H2Cu3O2F4 (No. 14) / DFT-r2SCAN (remark: not the ground state) / lattice parameter along the a axis 5.502 Å / lattice parameter b 4.802 Å / unit-cell parameter c 9.825 Å
FeCr2Se4 (No. 12), (010) slab, 3.6 Å thick / HSE12 (remark: doubtful) / EA 5.00 eV
ordered LaAl2Sn1.5Si0.5 (No. 38) / DFT-r2SCAN (remark: doubtful: the cell and its end members may not have kept one structure) / formation energy referenced to the I4/mmm phases of LaAl2Si2 and LaAl2Sn2 9.880 meV/atom
TiSnSe4 (No. 2), Sn-site In (InSn), 1 in every 4 substituted / PET-OMat-S (machine-learned potential) (remark: doubtful: it includes the strain energy of another functional's geometry) / substitutional energy 0.27 eV
Sc2InN (No. 166) / DFT-r2SCAN / density of states N(E) averaged over approximately EF ± 0.4 eV 0.463 states/eV per atom
orthorhombic LuFeO3 (No. 62), (100) slab, 5.5 Å thick / PET-OMat-S (machine-learned potential) / surface energy γ 1.25 J m⁻²
Ag3PTe4 (No. 31), (100) slab, 8.6 Å thick / DFT-PBEsol / surface energy γ 0.22 J m⁻²
La2Cu3Al (P63/mmc), (10-10) surface, 9.6 Å film / DFT-PBEsol / surface energy γ 1.09 J m⁻²